First-principles data

O–Si⁴⁺–O hop of Ge around site 9 (∠Si–O–Si = 118° and 126°) in a-SiO₂ with one V_O; HSE06 (CP2K, on a learned potential's structure); total-energy change for the migration step: -1.01 eV; migration barrier E_m: 0.0269 eV